Simulation summary

Crystal & Space group & Theory & 555 nm reflectivity contrast between light polarizations [points] \\
\hline
BaNiO3 (barium nickel oxide) & Pm-3m & r2SCAN & 0 \\